Calculated properties

Task: estimate the DFT-HSE06 result for a Ge dangling bond (backed by two Ge and one O) with B in place of the Ge near the interface of Al2O3 on Ge(001) (0.8 Å into the Ge from interface 1, the upper (001) face of Ge against Al2O3) (remark: one site in one model; the defect moves or rebonds away from this site; this method missed its lab check).
Answer: thermodynamic transition level ε(0/-1) relative to the Ge valence band maximum 0.41 eV and thermodynamic transition level ε(-1/-2) relative to the Ge valence band maximum 0.57 eV

Task: estimate the LAK on r²SCAN geometries result for a Ga atom (bonded to 4 O; 3.46 Å from the defect) at interstitial H (charge -1; as H on metal; nearest metals Zn at 1.7 Å, Ga at 1.9 Å, Zn at 2.6 Å, Ga at 2.9 Å and In at 3.0 Å) in amorphous InGaZnO_x (In/Ga/Zn molar ratio 1/2/1) (remark: such values missed their lab check; a learned potential made the glass; usually not the lowest form at this charge; includes a lasting rearrangement of the glass; the sign means little, as η is near 1).
Answer: nuclear quadrupole coupling constant C_Q of ⁷¹Ga -14.2 MHz

Task: estimate the r²SCAN+rVV10//rev-vdW-DF2 result for HCO(ads) → CH(ads) + O(ads) on Al-terminated RuAl(100) (remark: not checked against measurements).
Answer: ΔrE for separately adsorbed species -0.54 eV

Q: What does r²SCAN+rVV10 give for a C atom (bonded to 2 H, C and Al; C-C 1.54 Å, C-Al 2.02 Å) of intact adsorbed AlEt3 on amorphous Al2O3 with a surface OH density of 7.2 nm⁻² (coverage 0.90 per nm²) (remark: one small patch, and a learned potential made the glass; the surface is metastable, as it has a lower form)?
A: The bond distance R(C–H) is 1.10 angstrom and the vertical position with respect to the top non-H surface atom prior to adsorption is 0.4 angstrom.

Task: estimate the HSE06 on r²SCAN geometries result for an O atom (of a hydroxyl; neighbours Zn at 2.03 Å (which has 3 O), In at 2.18 Å (5 O), In at 2.36 Å (6 O); H at 1.002 Å; 1.0 Å from the defect) at interstitial H (charge -1; as a hydroxyl; nearest metals Zn at 2.4 Å, In at 2.6 Å, Zn at 2.6 Å, In at 2.7 Å and Zn at 2.9 Å) in amorphous InGaZnO_x (In/Ga/Zn molar ratio 5/1/3) (remark: such values missed their lab check; a learned potential made the glass; it may ionize in a larger cell; metals trap two of the electrons, and in HSE06 such forms are almost never as stable as charge +1; includes a lasting rearrangement of the glass).
Answer: ¹⁷O quadrupole coupling C_Q (eQV_zz/h) -3.98 MHz and η (EFG) 0.58

Task: estimate the r²SCAN+rVV10 result for a B atom (bonded to 3 Cl, and to Ru of the surface) of intact adsorbed BCl3 on Ru(0001)-(2×2) with 0.25 ML of O in hcp sites (coverage 0.99 per nm²) (remark: at best metastable, as a reacted form is lower).
Answer: min. B-Cl bond distance 1.79 angstrom, largest bonded B–Cl distance 1.99 angstrom, adsorbate–surface B–Ru bond length 2.17 angstrom and vertical position with respect to the top non-H surface atom prior to adsorption 1.0 angstrom

Q: What does r²SCAN+rVV10 give for the reaction O-H* + RuCpEt(CO)2 → O-Ru(C5H5)(CO)2* + C2H6 (RuCpEt(CO)2 = dicarbonyl(cyclopentadienyl)(ethyl)ruthenium) at a full inhibitor layer of bis(dimethylamino)dimethylsilane (bound by SiMe2(NMe2)2 + H* → SiC4H12N* + C2H7N; 0.7 per nm²) on methyl-functionalized amorphous SiO2 (model of SiOCH) with 2.8 Si-CH3/nm² and 1.4 OH/nm² (1.45 nm² cell) (remark: an unconfirmed saddle; one patch of a glass that a learned potential made; the slab may have a lower form)?
A: The partial charge of the reacting O atom at the transition state from Bader analysis is -1.57 e, the partial charge of the reacting H atom at the transition state from Bader analysis is 0.23 e, the partial charge of the reacting Ru atom at the transition state from Bader analysis is 0.92 e and the partial charge of the reacting C atom at the transition state from Bader analysis is -0.19 e.

Task: estimate the TASK result for an O dangling bond (backed by two Al) near the interface of amorphous Al2O3 on monolayer MoS2 (2.0 Å into the amorphous Al2O3 from interface 2) (remark: one site in one model; shallow levels aren't counted).
Answer: lowest-energy charge state when the Fermi level lies at the monolayer MoS2 valence-band edge 0.00 e and charge state with the lowest formation energy for EF at the CBM of ML MoS2 -1 e

Task: estimate the r²SCAN+rVV10//rev-vdW-DF2 result for Ti(cyclo[CCHCHCHCH])(N(CH3)2)3 adsorbed on Al-terminated γ-TiAl(110) (remark: the same calculation in rev-vdW-DF2 missed its lab check; the slab's lower magnetic state isn't used).
Answer: E_form using solid Ti and CH4, NH3 and H2 gases as references 9.71 eV

Task: estimate the harmonic transition-state theory on rev-vdW-DF2 result for Ta(CH3OH)(NH2)* → Ta(NH2)* + CH3OH* on the N-terminated ε-TaN(10-11) surface (remark: this method missed its lab check on barriers).
Answer: base-10 logarithm of the forward reaction rate constant in s⁻¹ at 200 °C 6.3, base-10 logarithm of the forward reaction rate constant in s⁻¹ at 300 °C 7.7, base-10 logarithm of the forward reaction rate constant in s⁻¹ at 400 °C 8.6 and common logarithm of the rate constant of the back reaction in s⁻¹ per site, at 300 °C and unit coverages 6.6

Task: estimate the DFT-r2SCAN result for an O atom (bonded to 2 In and 1 Zn; 3.24 Å from the defect) at an O vacancy holding one H (charge -1; as H on metal; the missing O was bonded to 2 In and 1 Ga; nearest metals In at 1.9 Å, In at 2.5 Å, Ga at 3.1 Å, Ga at 3.7 Å and Ga at 3.8 Å) in amorphous InGaZnO4 (remark: such values missed their lab check; a learned potential made the glass; it may ionize in a larger cell; metals trap two of the electrons, and in HSE06 such forms are almost never as stable as charge +1).
Answer: ¹⁷O quadrupole coupling C_Q (eQV_zz/h) 4.78 MHz and η (EFG) 0.60

Task: estimate the ωB97X-D3(BJ) result for gaseous GeHCl (name: chlorogermylene).
Answer: ω_1 (harmonic, 3 modes in ascending order) 414 cm-1, ω_2 (harmonic, 3 modes in ascending order) 752 cm-1 and ω_3 (harmonic, 3 modes in ascending order) 1951 cm-1